Simulation summary

Ce$_2$CI$_2$ in R-3m was studied in r2SCAN+rVV10, where its on-site magnetic moment m_Ce equals 0.86 Bohr magnetons and its on-site magnetic moment m_C equals -0.11 Bohr magnetons. TaBe in Cmcm was studied in r2SCAN meta-GGA, where its ΔE$_f$ equals -0.2 eV per atom. Within r2SCAN meta-GGA, VZn2In in P4/mmm is found to have a ħω_p (intraband, unscreened) of 3.09 eV, a smallest principal value of unscreened ħω_p of 2.84 eV, a lowest plasmon excitation energy of 13.48 eV, a solar absorptance of an opaque sample of 47 %, a visible transmittance T$_{vis}$ at a film thickness of 10 nm of 20 % and a spectral width of the hyperbolic regime of 0.00 eV. LaU$_2$O$_6$ in P2$_1$ was studied in r2SCAN+U, where its hole effective density of states (Nv) at 300 K equals 3.1e+20 cm^-3, its spacing between the uppermost valence band and the next one of like spin equals 0.04 eV and its energy separation between the spin-up and spin-down valence-band maxima equals 2.33 eV. Within HSE06 hybrid DFT, Na$_3$CePu$_2$S$_6$ in C2/m is found to have a calculated energy gap of 2.1 eV. Within r2SCAN+rVV10, Cs(NH$_3$)$_2$Te in C2/c is found to have a ΔE$_f$ of -0.5 eV per atom. Within r2SCAN meta-GGA, LiScP2O7 in P21 is found to have a principal component of the electric field gradient at the lithium site of 0.154 ×10²¹ V/m², a η of the EFG at Li of 0.64, an absolute value of the nuclear quadrupole coupling constant of lithium of 0.148 MHz, a Li NQR frequency ν$_{NQR}$ (highest line) of 0.079 MHz, a principal component of the electric field gradient at the scandium site of 1.32 ×10²¹ V/m² and a η of the EFG at Sc of 0.92. Na$_5$HfAs$_3$ in P2$_1$/c was studied in r2SCAN meta-GGA, where its splitting of the top two valence bands equals 0.00 eV. Ba$_{12}$Cl$_5$F$_{19}$ in P-62m was studied in r2SCAN meta-GGA, where its m$_e$* equals 0.69 m_e. Within r2SCAN+U, Ba6Ni5O15 in R32 is found to have a Curie-Weiss temperature θ$_{CW}$ of -1.1 K. C$_{13}$H$_{18}$N$_2$O$_4$ in P-1 was studied in r2SCAN+rVV10, where its E_above_hull equals 209 meV/atom, its crystal binding energy relative to isolated atoms equals 4.67 eV per atom and its crystallographic density D$_x$ equals 1.42 g cm⁻³. LaPdPtGa in P-6m2 was studied in r2SCAN meta-GGA, where its principal component of the electric field gradient at the palladium site equals 5.56 ×10²¹ V/m², its η of the EFG at Pd equals 0.00, its absolute value of the nuclear quadrupole coupling constant of palladium equals 88.8 MHz, its Pd NQR frequency ν$_{NQR}$ (highest line) equals 26.6 MHz, its principal component of the electric field gradient at the gallium site equals 9.63 ×10²¹ V/m² and its η of the EFG at Ga equals 0.00.